Simulation summary

1. wurtzite AlN, Si at the Al position paired with B at the Al position (SiAl–BAl), charge 0, spin 1/2, about C1 symmetry, nucleus: B with 3 N at 1.59 Å and 1 Al at 2.46 Å, part of the defect and with the most spin: HSE06 e²qQ/h for ¹¹B 0.16 MHz, Voronoi spin population of the atom 0.475 electrons, spin-up minus spin-down s occupation in the atom's PAW sphere 0.030 electrons, Np↑ − Np↓ in the atom's PAW sphere 0.235 electrons
2. BN (space group F-43m), C on B's site next to a vacancy of B, charge +1, spin 3/2, about Cs symmetry, nucleus: B with 4 N at 1.53 to 1.58 Å, 1.53 Å from the atom with the most spin, mean of 4 alike: HSE06 e²qQ/h for ¹¹B 0.27 MHz, ηQ 0.48, Voronoi spin population of the atom -0.005 electrons, spin-up minus spin-down s occupation in the atom's PAW sphere -0.004 electrons, Np↑ − Np↓ in the atom's PAW sphere -0.011 electrons